First-principles data

The (100) surface plane of AgCd2GaS4 [I-42m, no. 121] (14.4 Å film) was studied in hybrid DFT (HSE06), where its calculated VBM–CBM gap equals 2.07 eV. Measurements on AgCd2GaS4 (orthorhombic) find an optical gap of 2.15 eV (300 K, n-type). Within r2SCAN+SOC, WTi2Si2C5 [R3m, no. 160] (remark: doubtful: the average over energy may be far from the value at the Fermi level itself, and can even change the other way) is found to have a density of electronic states g(E) within roughly 0.4 eV on either side of the Fermi level of 0.259 states/eV per atom.